Calculated properties

TPSSh gives YInCO (P6₃mc) a calculated band gap of 1.64 eV.

r²SCAN predicts that Ga₅PBi₂Sb₂ (R3m) has a calculated band gap of 0.00 eV.

r²SCAN gives Si3C (R-3m) a calculated band gap of 0.00 eV.

DFT-LDA predicts that SnHfO₃ (P2₁/m) has a calculated band gap of 1.79 eV.

GGA-PBEsol gives ordered Mg₀.₈Zn₀.₂S₀.₂Se₀.₈ (R3m) a calculated band gap of 1.90 eV.

vdW-DF-cx predicts that SrSn2As2 (C2/m) has a calculated band gap of 0.00 eV.

AM05 gives Hg₃Zn₃Se₅Te (P3m1) a calculated band gap of 0.00 eV.

HSE gives NiPtF₆ (R3̄) a calculated band gap of 4.44 eV.